Calculated properties

Crystal	Symmetry	Theory	Result
Rb3SnSb3	Cm	HSE06 hybrid DFT	calculated least direct gap 0.16 eV; calculated band gap with spin-orbit coupling 0.11 eV; calculated least direct gap with spin-orbit coupling 0.11 eV
rock-salt TbP	-	r2SCAN meta-GGA	shear modulus 65.0 GPa; Young's modulus 158 GPa; Poisson ratio 0.21; density 6.82 g/cm³; hydrostatic bulk modulus 91.0 GPa; universal anisotropy index 0.45
CsOsWO6	Imma	r2SCAN meta-GGA	electrons per atom (filled shells, O 2p) 4.9; band centre from the valence band top (filled shells, O 2p) -4.15 eV
C6H15NO4	C2	r²SCAN+rVV10 shifted to the HSE06 gap	onset of direct absorption at 1 per μm 6.56 eV; calculated onset above band gap 0.17 eV; onset of direct absorption at 10 per μm 7.74 eV; direct absorption at 589 nm 0.00 per μm; efficiency of an ideal solar cell 0.5 μm thick by direct absorption 0.0 %